First-principles data

| Formula | Symmetry | Case | Method | Result |
|---|---|---|---|---|
| Cl1 H1 Lu1 | No. 166 | two-dimensional structure, 1 layer | r2SCAN+D3(BJ) | height between the outermost atoms 5.950 Å; lattice constant a 3.615 Å |
| niobium tungsten molybdenum carbide (NbWMo2C2) | No. 4 | - | PBEsol | formation energy -0.30 eV per atom |
| Ge2 S1 Se1 | No. 26 | two-dimensional structure, 2 layers | LDA | cleavage energy 0.52 J/m² |
| lanthanum palladium nickel antimonide (La2Pd4NiSb3) | No. 115 | - | PBEsol | density of states within about 0.4 eV of the Fermi level 0.763 states/eV per atom |